DFT results

Task: estimate the HISS result for Ti9Zn3CN2 [P-3m1].
Answer: calculated electronic band gap 0.00 eV